| crystal | space group | system | theory | result |
|---|---|---|---|---|
| cuprite Cu$_2$O | - | (110) slab | DFT-r2SCAN | γ$_{surf}$ 0.99 J/m2 |
| Ag2CdSiTe4 | I-4 | - | r2SCAN+rVV10 | calculated density 5.79 g/cm³; energy above the convex hull of competing phases 5 meV/atom; crystal binding energy relative to isolated atoms 2.98 eV/atom |
| Gd$_4$LiPd$_2$Sb | I4/mcm, no. 140 | (001) slab | DFT-r2SCAN | workfunction 3.93 eV |
| BiO$_{40}$Sc$_{15}$Sr$_{16}$ | Cm, no. 8 | - | DFT-r2SCAN | formation energy per atom -3.33 eV/atom |
| CoNi12Ge3 | P4/mmm | - | DFT (LDA) | calculated density 9.71 g/cm³; energy above the convex hull of competing phases 27 meV/atom; N(E$_F$) 0.80 per eV per atom |
| kagome FeSn | P6/mmm | - | DFT-r2SCAN | modulus of rigidity 52 GPa; modulus of elasticity in tension 133 GPa |
| Au$_3$Ca$_2$Ga$_5$ | Ibam, no. 72 | (120) slab | DFT-r2SCAN | γ$_{surf}$ 0.83 J/m2 |
| AsInSeZn | I2$_1$2$_1$2$_1$, no. 24 | - | DFT-r2SCAN | modulus of rigidity 28 GPa; modulus of elasticity in tension 73 GPa |
| Ge$_4$Hf$_5$Ta | P4/m, no. 83 | (201) slab | DFT-r2SCAN | workfunction 4.31 eV |
| K2NpO4 | I4/mmm | - | DFT-r2SCAN | magnetization M 0.00 μB per atom |
| CaLa2SnO6 | R3 | - | DFT-HSE06 | calculated minimum vertical gap between the valence and conduction bands 5.69 eV |
| BaGeLi$_2$O$_4$ | I-42m, no. 121 | - | HSE06+D3 | calculated energy band gap 5.82 eV |
| As$_4$GaNa$_3$Sr$_3$ | P6$_3$mc, no. 186 | - | DFT-r2SCAN | formation energy per atom -1.01 eV/atom |
| Ni$_3$Pt$_4$ | I4/mmm, no. 139 | - | DFT-r2SCAN | magnetization M 0.61 μB per atom |
| Zn2TeS | Cm | (010) surface | RPBE | energy of hydrogen adsorption with the revised Perdew–Burke–Ernzerhof (RPBE) functional 1.67 eV |
| C$_2$TaZr | R-3m, no. 166 | (10-14) slab, slab: large | DFT-r2SCAN | r²SCAN ΔE$_{ads}$(O) -0.045 eV |